Crystal & Functional & Remark & Result \\
\hline
a-In0.61Si0.21Ga0.11W0.07Ox & r²SCAN with HSE06's shift & a learned potential made the glass & computed Tauc band gap 3.50 eV; refractive index at 633 nm 1.950 \\
amorphous Hf85Ti15 oxide & r²SCAN with HSE06's shift & a learned potential made the glass & computed Tauc band gap 4.40 eV; refractive index at 633 nm 2.132 \\
amorphous Al59Ti24Y17 oxide & r²SCAN with HSE06's shift & a learned potential made the glass & computed Tauc band gap 4.37 eV; refractive index at 633 nm 1.902 \\
a-Al0.53Ti0.36Si0.11Ox & r²SCAN with HSE06's shift & a learned potential made the glass & computed Tauc band gap 4.36 eV; refractive index at 633 nm 1.922 \\
amorphous hafnium aluminum lanthanum oxynitride (Al/(Hf+Al+La) = 0.4, La/(Hf+Al+La) = 0.13, N/(N+O) = 0.27) & r²SCAN with HSE06's shift & a learned potential made the glass & computed Tauc band gap 3.99 eV; refractive index at 633 nm 2.100 \\
amorphous Si95Al5 oxynitride with 83% N & r²SCAN with HSE06's shift & a learned potential made the glass & computed Tauc band gap 4.84 eV; refractive index at 633 nm 1.966 \\
amorphous Zr$_{0.69}$Sc$_{0.31}$O$_{1.84}$ & r²SCAN with HSE06's shift & a learned potential made the glass & computed Tauc band gap 5.19 eV; refractive index at 633 nm 2.145 \\
amorphous Al$_{0.39}$Nb$_{0.23}$Hf$_{0.21}$Ti$_{0.17}$O$_{1.92}$ & r²SCAN with HSE06's shift & a learned potential made the glass & computed Tauc band gap 4.36 eV; refractive index at 633 nm 2.071 \\
amorphous Ge13Sb9Te71Se7 & r²SCAN with HSE06's shift & a learned potential made the glass; this method failed a lab check: Tauc gap, between like materials & computed Tauc band gap 0.666 eV \\
amorphous In90W10 oxide & r²SCAN with HSE06's shift & a learned potential made the glass & computed Tauc band gap 2.65 eV; refractive index at 633 nm 2.124 \\
amorphous aluminum hafnium lanthanum oxynitride (Hf/(Al+Hf+La) = 0.35, La/(Al+Hf+La) = 0.28, N/(N+O) = 0.49) & r²SCAN with HSE06's shift & a learned potential made the glass & computed Tauc band gap 3.48 eV; refractive index at 633 nm 2.245 \\
amorphous hafnium lanthanum aluminum oxynitride (La/(Hf+La+Al) = 0.28, Al/(Hf+La+Al) = 0.25, N/(N+O) = 0.35) & r²SCAN with HSE06's shift & a learned potential made the glass & computed Tauc band gap 3.50 eV; refractive index at 633 nm 2.221 \\
amorphous Hf$_{0.52}$Si$_{0.28}$Nb$_{0.2}$O$_{2.1}$ & r²SCAN with HSE06's shift & a learned potential made the glass & computed Tauc band gap 4.60 eV; refractive index at 633 nm 1.893 \\
amorphous Si$_{0.68}$Li$_{0.16}$P$_{0.16}$O$_{1.84}$ & r²SCAN with HSE06's shift & a learned potential made the glass & computed Tauc band gap 7.50 eV; refractive index at 633 nm 1.461 \\
amorphous Al$_{0.67}$B$_{0.2}$Si$_{0.13}$O$_{1.57}$ & r²SCAN with HSE06's shift & a learned potential made the glass & computed Tauc band gap 6.11 eV; refractive index at 633 nm 1.613 \\
amorphous silicon zirconium lanthanum oxynitride (Zr/(Si+Zr+La) = 0.19, La/(Si+Zr+La) = 0.15, N/(N+O) = 0.59) & r²SCAN with HSE06's shift & a learned potential made the glass & computed Tauc band gap 3.70 eV; refractive index at 633 nm 2.086 \\